freestanding (101)-oriented tetragonal HfO2 (P42/nmc) thin film with a thickness of 6 cation layers, indexed on a 3.6 × 3.6 × 5.2 Å cell, bare, doped with 2 In for Hf and 1 O vacancy per 45 Å² cell, dopants in the outermost cation layer by r2SCAN on r2SCAN+rVV10 geometries (remark: not checked against measurements; includes the doped film's leaving its phase) -> solution energy (taking up bixbyite In2O3 and giving off monoclinic HfO2) -0.632 eV per In, doping-induced change in the vacuum level difference (dopant-side surface minus opposite surface) 2.05 eV